DFT results

We ran EAM (force field) on L10 NiFe (under uniaxial strain of +3% in the [100] direction, other dimensions fixed) (remark: without LO-TO splitting) and found that its highest optical phonon frequency at Γ is 451 cm^-1.